DFT results

| Compound | System | Method | Remark | Segregation energy relative to the film midplane, with E_seg < 0 meaning segregation is favourable [eV per Sc] |
|---|---|---|---|---|
| a free-standing (100) film of 6 cation layers cut from polar orthorhombic (Pca21) Hf0.5Zr0.5O2 | polar axis c, Hf and Zr in alternate planes, 1×2 cell, bare, doped with 2 Sc for Hf and 1 O vacancy per 51 Å² cell, dopants in the second cation layer at the face with the lower vacuum level before doping | LDA on r²SCAN+rVV10 geometries | the same calculation in r2SCAN+rVV10 missed its lab check; the doped film is only metastable; the doped film is only metastable with the dopants in the middle; includes a rearrangement of a face with the dopants in the middle | -0.096 |